First-principles data

We ran RPBE on carbon impurity at the Σ5 (310)[001] symmetric tilt boundary in fcc copper (1.24 solute atoms per nm²) (remark: the same calculation in r2SCAN missed its lab check) and found that its segregation energy from its most stable site in bulk Cu (negative if bound) (most stable site) is -0.72 eV.